{"compound": "orthorhombic Mn₂GeN₃", "space_group": "No. 36", "method": "DFT-r2SCAN", "enthalpy of formation [eV/atom]": -0.37}
{"compound": "HgCd3Se4", "space_group": "P-4m2", "method": "r2SCAN+rVV10", "ρ [g/cm3]": 6.21, "energy relative to the most stable decomposition products [meV/atom]": 9, "cohesive energy per atom [eV/atom]": 2.54}
{"compound": "rock salt titanium(III) nitride", "method": "DFT-r2SCAN", "enthalpy of formation [eV/atom]": -1.95, "observed": "formation enthalpy = -338 kJ/mol (rock-salt (B1), 293 K)"}
{"compound": "MgZn2O3", "space_group": "Imm2", "method": "DFT-HSE06", "magnetization M [μ_B/atom]": 0.00}